First-principles data

formula & symmetry & case & theory & computed smallest direct gap [eV] & experiment \\
\hline
C2MgN2S2 & P21/c & - & PBEsol+D3(BJ)+U & 3.565 & - \\
Sr2CdBi2 & Cmc21 & at the lattice parameters of Sr2CdSb2 & DFT-HSE06 & 0.599 & - \\
CaTlSbBr2Cl4 & C2 & -3% axial strain in the [001] direction & DFT-r2SCAN & 3.392 & - \\
CuGaCl4 & I-4 & - & HSEsol & 4.001 & - \\
ZnPbSSe & P-6m2 & - & DFT-HSE06 & 0.987 & - \\
AlSiTe3 & C2/m & - & DFT (LDA) & 1.101 & - \\
Ga2PSb & Pmc21 & - & SCAN & 0.372 & - \\
4H-ZnS & - & shear strain of +4.5% between the [1-100] and [11-20] directions & B3PW91 & 3.606 & unstrained ZnS (4H, P63mc): band gap = 3.85 eV \\
Be3Hg5S6Se2 & P3m1 & - & DFT-HSE06 & 0.344 & - \\
Sc4SeTe5 & R-3m & - & r²SCAN+SOC & 0.841 & - \\
CaCdZn2Te4 & P-4m2 & - & mTASK & 2.590 & - \\
RbSnSe2F & P21/m & - & evGW0@r²SCAN & 2.399 & - \\